Calculated properties

Crystal, Case, Functional, Remark, Result
amorphous Ga-Zn oxide (Ga:Zn = 1:1), "O atom (bonded to 2 Ga and 2 Zn; 2.79 Å from the defect) at interstitial H (charge -1; as H on metal; nearest metals Zn at 1.6 Å, Zn at 1.7 Å, Ga at 2.8 Å, Ga at 3.3 Å and Zn at 3.4 Å)", LAK on r²SCAN geometries, such values missed their lab check; a learned potential made the glass; usually not the lowest form at this charge; includes a lasting rearrangement of the glass, ¹⁷O quadrupole coupling constant (C_Q) 1.77 MHz
amorphous oxide of In and Zn in the atomic ratio 2:1, "O atom (bonded to 2 In and 2 Zn; 3.81 Å from the defect) at interstitial H (charge +1; as a hydroxyl; nearest metals Zn at 2.4 Å, In at 2.5 Å, In at 2.6 Å, In at 2.7 Å and Zn at 2.8 Å)", r2SCAN, such values missed their lab check; a learned potential made the glass, ¹⁷O quadrupole coupling constant (C_Q) 2.42 MHz; asymmetry parameter η of the electric field gradient tensor 0.73
amorphous oxide with a metal composition of In:Ga:Zn = 3:2:1, "O atom (bonded to 1 Ga and 2 Zn; 2.64 Å from the defect) at an O vacancy holding one H (charge -1; as H on metal; the missing O was bonded to 2 In, 1 Ga and 1 Zn; nearest metals Ga at 1.6 Å, In at 2.1 Å, In at 2.2 Å, Zn at 2.9 Å and Zn at 3.0 Å)", r2SCAN, "such values missed their lab check; a learned potential made the glass; it may ionize in a larger cell; metals trap two of the electrons, and in HSE06 such forms are almost never as stable as charge +1", ¹⁷O quadrupole coupling constant (C_Q) 5.35 MHz; asymmetry parameter η of the electric field gradient tensor 0.41
amorphous oxide of In and Ga in the atomic ratio 1:2, "O atom (bonded to 1 In and 2 Ga at 1.85 to 2.26 Å), quenched, defect-free, sample ID 3", HSE06 on r²SCAN geometries, such values missed their lab check; a learned potential made the glass, ¹⁷O quadrupole coupling constant (C_Q) 6.24 MHz
amorphous oxide of Ga and Zn in the atomic ratio 1:2, "O atom (bonded to 2 Ga and 1 Zn; to 1 Ga and 2 Zn without the defect; 2.79 Å from the defect) at interstitial H (charge -1; as H on metal; nearest metals Ga at 1.5 Å, Ga at 2.6 Å, Zn at 2.9 Å, Zn at 3.0 Å and Ga at 3.1 Å)", r2SCAN, such values missed their lab check; a learned potential made the glass; usually not the lowest form at this charge; includes a lasting rearrangement of the glass, ¹⁷O quadrupole coupling constant (C_Q) 4.94 MHz; asymmetry parameter η of the electric field gradient tensor 0.30
amorphous oxide with a metal composition of In:Ga:Zn = 2:3:1, "O atom (bonded to 2 In and 2 Ga; 3.06 Å from the defect) at interstitial H (charge -1; as a hydroxyl; nearest metals Zn at 2.2 Å, In at 2.4 Å, In at 2.6 Å, In at 2.8 Å and Ga at 3.3 Å)", r2SCAN, "such values missed their lab check; a learned potential made the glass; metals trap two of the electrons, and in HSE06 such forms are almost never as stable as charge +1", ¹⁷O quadrupole coupling constant (C_Q) 3.32 MHz; asymmetry parameter η of the electric field gradient tensor 0.87
amorphous oxide with a metal composition of In:Ga:Zn = 1:4:1, "O atom (bonded to 3 Ga; 2.77 Å from the defect) at an O vacancy (charge 0; the missing O was bonded to 1 In and 3 Ga; nearest metals Ga at 1.5 Å, Ga at 2.0 Å, Ga at 2.4 Å, In at 2.5 Å and Ga at 3.2 Å)", LAK on r²SCAN geometries, such values missed their lab check; a learned potential made the glass, ¹⁷O quadrupole coupling constant (C_Q) 4.90 MHz
non-crystalline In2O3, "O atom (bonded to 3 In; to 4 In without the defect; 3.06 Å from the defect) at an O vacancy holding two H (charge 0; as two H on metals; the missing O was bonded to 4 In; nearest metals In at 2.1 Å, In at 2.2 Å, In at 2.4 Å, In at 2.9 Å and In at 3.9 Å)", r2SCAN, such values missed their lab check; a learned potential made the glass, ¹⁷O quadrupole coupling constant (C_Q) 5.03 MHz; asymmetry parameter η of the electric field gradient tensor 0.15
amorphous oxide with a metal composition of In:Ga:Zn = 1:3:2, "O atom (bonded to 2 Ga and 1 Zn; 2.68 Å from the defect) at an O vacancy holding two H (charge +2; as one H on metal and a hydroxyl; the missing O was bonded to 2 Ga and 2 Zn; nearest metals Zn at 1.5 Å, Ga at 1.9 Å, Zn at 2.2 Å, Ga at 2.3 Å and Ga at 3.3 Å)", HSE06 on r²SCAN geometries, such values missed their lab check; a learned potential made the glass, ¹⁷O quadrupole coupling constant (C_Q) 3.14 MHz
non-crystalline Ga2O3, "O atom (bonded to 3 Ga at 1.82 to 2.18 Å), quenched, defect-free, sample ID 7", r2SCAN, "such values missed their lab check; a learned potential made the glass; the sign means little, as η is near 1", ¹⁷O quadrupole coupling constant (C_Q) 5.14 MHz; asymmetry parameter η of the electric field gradient tensor 0.97
amorphous oxide of Ga and Zn in the atomic ratio 5:1, "O atom (bonded to 2 Ga and 1 Zn; 3.65 Å from the defect) at interstitial H (charge -1; as H on metal; nearest metals Ga at 1.6 Å, Ga at 2.3 Å, Ga at 2.6 Å, Ga at 3.0 Å and Ga at 3.2 Å)", HSE06 on r²SCAN geometries, such values missed their lab check; a learned potential made the glass; usually not the lowest form at this charge, ¹⁷O quadrupole coupling constant (C_Q) -5.71 MHz
amorphous oxide of In and Ga in the atomic ratio 3:1, "O atom (bonded to 3 In at 2.10 to 2.17 Å), quenched, defect-free, sample ID 7", r2SCAN, such values missed their lab check; a learned potential made the glass, ¹⁷O quadrupole coupling constant (C_Q) 4.87 MHz; asymmetry parameter η of the electric field gradient tensor 0.40